Simulation summary

Ta–O bond cleavage in TaO(OH)2-OTaO(OH)2 (a cluster model of Ta2O5) by F⁻ in aqueous solution, microsolvated by 4 extra waters, 1 mol/L etchant, metal binds the entering ligand first / r2SCAN-D4/SMD//B3LYP-D4 (remark: this method missed its lab check; includes the metal's uptake of water; the metal may hold too few waters; forms with a further bridge, which can be much lower, were left out) / Gibbs energy of the product complex relative to the separated reactants (25 °C) -102.1 kJ/mol
the reaction CH3C(CH3)CH3* → CH3C(CH2)CH3* + H* on Hf/N-terminated HfN(100) / rev-vdW-DF2 (remark: not checked against measurements) / reaction energy (each species adsorbed separately) 0.32 eV
intergranular diffusion of tantalum along the Σ3(111)[1-10] symmetrical tilt boundary of bcc molybdenum / GGA-PBEsol (remark: the same calculation in r2SCAN missed its lab check) / migration barrier of the pair of substitutional Ta and a vacancy on Mo sites (along [1-10]) 1.33 eV / migration barrier of the pair of substitutional Ta and a vacancy on Mo sites (along [11-2]) 1.33 eV / migration barrier of the Ta interstitial or interstitialcy (along [1-10]) 2.16 eV / migration barrier of the Ta interstitial or interstitialcy (along [11-2]) 2.16 eV
monoclinic hafnia, O vacancy adjacent to Nb replacing Hf, charge -3, spin 1, on the O site with 3 Hf at a mean 2.08 Å, about C1 symmetry, nucleus: Hf with 7 O at 2.04 to 2.26 Å, 3.85 Å from the atom with the most spin / r2SCAN on HSE06 geometries (remark: hardly checked against measurements for such a metal; the ground state is unsure; the isotropic part lacks core polarization) / isotropic ¹⁷⁷Hf hyperfine coupling a 4.99 MHz / axial ¹⁷⁷Hf hyperfine coupling b (A∥ = a + 2b) 0.20 MHz
elementary step Al(CH3)2(Cp)* -> Al(CH3)2* + (Cp)* on the Al/Ru-terminated RuAl(110) slab / harmonic transition-state theory on optB88-vdW//rev-vdW-DF2 (remark: the same calculation in rev-vdW-DF2 missed its lab check on barriers; further bonds break past the saddle) / log10 of the backward rate constant in s⁻¹ (300 °C, per site at unit coverages) 7.4 / log10 of the reaction probability per collision from the gas (300 °C) 0.0
reaction AlCl2* + CuI* → AlCl2I* + Cu* on Al/Cu-terminated η2-CuAl(001) (axes b < c < a) / harmonic transition-state theory on optB88-vdW//rev-vdW-DF2 (remark: the same calculation in rev-vdW-DF2 missed its lab check on barriers; the saddle is only one stage's, and another may be higher; DFT didn't follow the whole path) / log10 of the forward rate constant in s⁻¹ (200 °C, per site at unit coverages) 8.5 / log10 of the forward rate constant in s⁻¹ (300 °C, per site at unit coverages) 9.1 / log10 of the forward rate constant in s⁻¹ (400 °C, per site at unit coverages) 9.6 / log10 of the backward rate constant in s⁻¹ (300 °C, per site at unit coverages) 11.4
α-cristobalite SiO2(101) surface with 4.9 single silanol groups per nm², band of the bend of OH bonded to Si (the lower in wavenumber of 2 such; one mode per cell) at the reacting site after the step O-Ru(C5H5)* + H2O + H2O → O-Ru(OH)* + CpH + H2O (earlier: RuCp2 binds at O-H and loses Cp as CpH), 1.6 nm² per periodic cell / rev-vdW-DF2 (remark: such values missed their lab check in r2SCAN+rVV10; the product may have lower forms) / harmonic wavenumber 951 cm-1
amorphous InGaZnO4 with a low mass density of 5.24 g cm⁻³, O atom (neighbours Ga at 1.82 Å (which has 4 O), In at 2.16 Å (5 O), In at 2.19 Å (6 O); 3.47 Å from the defect) at an O vacancy with one H 2.3 Å away (charge +1; as H on metal; the missing O was bonded to 1 In, 1 Ga and 1 Zn; the metals nearest to the vacant site are In at 2.1 Å, Zn at 2.4 Å, Ga at 3.3 Å, In at 3.5 Å and Zn at 3.7 Å) / r²SCAN (remark: such values missed their lab check; a learned potential made the glass; includes a lasting rearrangement of the glass; the sign means little, as η is near 1) / quadrupole coupling C_Q of ¹⁷O -4.32 MHz / field-gradient asymmetry η 0.99
the reaction Ni(CH3N(CH2)CH2CH(CH3)O)* → Ni* + CH3N(CH2)CH2CH(CH3)O* on Ni(111) / r2SCAN+rVV10//rev-vdW-DF2 (remark: the same calculation in rev-vdW-DF2 missed its lab check; DFT didn't follow the whole path) / activation barrier from the adsorbed reactant 0.56 eV
H transfer from adsorbed H2O2 to adsorbed acac, giving Hacac* + OOH*, on Cu(111), Hacac: acetylacetone (enol), acac: acetylacetonate / r2SCAN+rVV10//rev-vdW-DF2 (remark: not checked against measurements) / reaction energy (each species adsorbed separately) -0.10 eV
vacancy-compensated N-doped Hf0.5Zr0.5O2 (monoclinic, P21/c) with 3.12% N on anion sites and 1.56% vacancies on O sites, +2% biaxial strain relative to the polar phase's (111) plane, lowest-energy orientation for this phase, one Hf16Zr16O61N2 SQS cell / GGA-PBEsol (remark: not checked against measurements) / energy relative to the polar Pca21 film -23.8 meV per formula unit
tetragonal germania, vanadium hopping between interstitial positions, path: the lowest for long-range travel along one line, charge +3 / r²SCAN (remark: the supercell may bias an open shell's anisotropy; not checked against measurements) / slope of the migration barrier with tensile biaxial strain in the (001) plane -45 meV/% / slope of the migration barrier with tensile strain under uniaxial stress along [100] -12 meV/%
magnesium-doped AlP (F-43m) with a dopant concentration of 7.6×10²⁰ atoms/cm³ (3.12% of the aluminum replaced), without spin-orbit coupling, periodic arrangement of neutral dopant atoms, undoped bulk r2SCAN cell dimensions / LAK on r2SCAN geometries (remark: not checked against measurements) / dopant scattering potential for holes (rms matrix element times cell volume, between states 0.57 Å⁻¹ apart and 0.15 eV from the band edge) 63 eV Å³
amorphous ternary oxide containing gallium and zinc in a mole ratio of 2 to 1, O atom (bonded to 3 Ga; 2.97 Å from the defect) at an O vacancy holding one H (charge -1; as H on metal; the missing O was bonded to 2 Ga and 1 Zn; nearest metals Ga at 1.8 Å, Ga at 1.9 Å, Ga at 3.1 Å, Ga at 3.1 Å and Zn at 3.3 Å) / HSE06 on r2SCAN geometries (remark: such values missed their lab check; a learned potential made the glass; metals trap two of the electrons) / quadrupole coupling C_Q of ¹⁷O -4.42 MHz
Ta–Br bond cleavage in TaBr* on Al-terminated Al3Ta(110) precovered to 9.3 C per nm², slab cell with a surface area of 1.4 nm² / optB88-vdW//rev-vdW-DF2 (remark: the same calculation in rev-vdW-DF2 missed its lab check on clean surfaces' barriers; the surface itself rearranges; an adsorbed state may be short-lived; the layer has a lower arrangement that the search missed; the search may have missed a lower arrangement of the layer; may include a further rebuilding of the surface) / activation barrier from the adsorbed reactant 1.39 eV
reactant complex of the gas-phase reaction Hf(CH3)2Cp2 + Si(OH)3(Si(OH)3) → Hf(Si(OH)3)(CH3)Cp2 + Si(OH)3(CH3), singlet; second reactant: a molecular model of an oxygen vacancy, which is an Si-Si bond; surface modeled: silica / ωB97X-D3(BJ) / entropy at 298 K and 1 bar relative to the separated reactants -182.5 J/(mol K) / total Hirshfeld charge on the first reactant's atoms 0.01 e
additional S atom in a-TaN, in one cell, at the highest saddle of the easiest endless path, with nearby atoms N 1.65, Ta 2.42, Ta 2.59, Ta 2.60, Ta 2.67, Ta 2.86, Ta 3.05, Ta 3.07 Å away, without zero-point energy / RPBE on rescaled r2SCAN geometries (remark: not checked against measurements; the glass itself settled at a saddle, which makes this unsure; for H in metallic glasses such barriers are mostly above the measured ones; a learned potential made the glass) / activation energy of permeation (per atom, from triplet S2 gas) 2.73 eV
Pd(111) with 1.0×10¹⁴ cm⁻² F adsorbed on the terrace, etch step *Pd + *F → PdF(g) (the Pd is an adatom, and takes F from the terrace), 1.05 nm² slab cell / RPBE//r2SCAN+rVV10 (remark: not checked against measurements; its electronic state is in doubt; the open-shell product is less sure) / reaction energy (to the separated products) 1.49 eV / desorption energy of the gaseous product 1.77 eV
single Fe atom adsorbed on monolayer MoTe2 / transition-state theory on HSE06//r2SCAN+rVV10 with r2SCAN+rVV10's prefactor (remark: the same calculation in r2SCAN+rVV10 missed its lab check on barriers; assumes that the spin changes freely along the path; only a scale, as the barrier is under 3 kT) / rate per path of hopping in the easiest direction (25 °C) 1.6e+13 s⁻¹ / rate per path of hopping in the easiest direction (100 °C) 1.7e+13 s⁻¹ / rate per path of hopping in the easiest direction (250 °C) 1.8e+13 s⁻¹ / rate per path of hopping in the easiest direction (400 °C) 1.9e+13 s⁻¹
pristine ZrN(100), ordered monolayer of the phosphonic acid C12H27O3P (R-PO(OH)2 → RPO3H* + ½ H2, R = dodecyl), surface density 4.77 molecules per nm², 1 in each cell / rev-vdW-DF2 (remark: not checked against measurements) / reaction energy per molecule (from the uncoated surface and the gas, negative if favourable) -4.77 eV / reaction energy per area (from the uncoated surface and the gas, negative if favourable) -22.8 eV/nm² / work function of the uncoated surface 2.73 eV
HI dissociation (HI* → H* + I*) on Al/Rh-terminated RhAl(110) carrying 7.9 preadsorbed P per square nanometre, slab cell with a surface area of 1.01 nm² / harmonic transition-state theory on r2SCAN+rVV10//rev-vdW-DF2 (remark: the same calculation in rev-vdW-DF2 missed its lab check on clean surfaces' barriers; the surface itself rearranges; the layer rearranges into a lower form than its reference; the layer has a lower arrangement that the search missed; the search may have missed a lower arrangement of the layer; the products may have a lower form, or attract; no saddle, as the path falls straight to the products; may be too fast, as any rise to the separated fragments isn't counted; a reactant or product has no intact minimum) / log10 of the backward rate constant in s⁻¹ (300 °C, per site at unit coverages) 9.6
Pca2₁ HfO2 with 6.25% Nd on cation sites, compensated by vacancies on 1.56% of O sites, (111) thin film, in-plane biaxial strain -2%, one Hf30Nd2O63 quasirandom supercell, homogeneous ferroelectric switching with the path passing through the tetragonal polymorph / HSE06 on r2SCAN+rVV10 geometries (remark: not checked against measurements) / switching barrier 57.6 meV per formula unit
glassy Ga2O3, Ga atom (with a share of the trapped electrons; neighbours O at 1.85, 1.89 and 1.92 Å; nearest metal Ga at 2.41 Å; 5.18 Å from the defect) at interstitial H (charge -1; as a hydroxyl; nearest metals Ga at 2.4 Å, Ga at 2.6 Å, Ga at 2.8 Å, Ga at 2.8 Å and Ga at 2.9 Å) / r²SCAN (remark: such values missed their lab check; a learned potential made the glass; metals trap two of the electrons) / quadrupole coupling C_Q of ⁷¹Ga -21.6 MHz / field-gradient asymmetry η 0.79
AlP (F-43m) with 6.25% of the Al atoms replaced by Cd (1.5×10²¹ cm⁻³), regular array of uncharged dopant atoms, r2SCAN-optimized cell of the undoped host, site point group -43m / r²SCAN (remark: not checked against measurements) / mean nearest-neighbor distance of Cd 2.517 Å / displacement of Cd from the lattice site 0.00 Å / mean nearest-neighbor distance of the replaced atom in the undoped host 2.372 Å